monolayer SnTe in the SnS structure (at -1% biaxial strain, uniform polarization reversal at fixed lattice, s is the path length over all atoms) was studied in r2SCAN+rVV10 (remark: not checked against measurements), where its polar displacement of the metals along the armchair axis at s = 0.04 Å equals 0.13 Å, its polar displacement of the metals along the armchair axis at s = 0.08 Å equals 0.10 Å, its polar displacement of the metals along the armchair axis at s = 0.12 Å equals 0.07 Å, its polar displacement of the metals along the armchair axis at s = 0.16 Å equals 0.03 Å and its polar displacement of the metals along the armchair axis at s = 0.2 Å equals 0.00 Å.